At the DD-RSH-CAM level, a Cu-on-Hf substitution in ordered Hf0.5Zr0.5O2 (space group P2_1) (ordered alloy) shows a distance from the Cu atom to its nearest neighbour, O (charge +3) of 1.79 Å, a displacement of the Cu atom from the lattice site (charge +3) of 0.93 Å, a distance from the Cu atom to its nearest neighbour, O (charge +1) of 1.87 Å, a displacement of the Cu atom from the lattice site (charge +1) of 0.47 Å, a distance from the Cu atom to its nearest neighbour, O (charge -2) of 1.99 Å and a displacement of the Cu atom from the lattice site (charge -2) of 0.24 Å.

At the HSE06 hybrid DFT level, Cu in an interstitial position in tetragonal ZrO2 shows a distance from the Cu atom to its nearest neighbour, O (charge +3) of 1.92 Å, a distance from the Cu atom to its nearest neighbour, O (charge +2) of 1.94 Å, a distance from the Cu atom to its nearest neighbour, O (charge +1) of 2.07 Å and a distance from the Cu atom to its nearest neighbour, O (charge -1) of 2.02 Å.